Simulation summary

Formula & Space group & Case & Method & Adsorption energy of NH2 by RPBE [eV] & Adsorption energy of N2 by RPBE [eV] & Adsorption energy of NH2 less that of N2 by RPBE [eV] \\
\hline
CaRuSi$_{2}$ & #11 & (001) surface plane & RPBE & -0.42 & -0.09 & -0.33 \\